## kalininite (ZnCr2S4)
vdW-DF3-opt2 results
modulus of elasticity in shear (isotropic): 39.5 GPa
orientation-averaged Young's modulus: 104 GPa
effective isotropic Poisson ratio: 0.313
c11: 136 GPa
c12: 70.8 GPa
c13: 70.8 GPa